{"compound": "rhombohedral Fe3Ge2", "space_group": "R-3m", "system": "(10-11) surface, 4.2 Å thick film", "method": "r²SCAN", "magnetic moment [μB per atom]": 1.55}
{"compound": "hexagonal Pt5Mo", "space_group": "P-62m", "system": "(10-10) surface, 8.3 Å thick film", "method": "PBEsol", "surface energy [J/m²]": 2.31}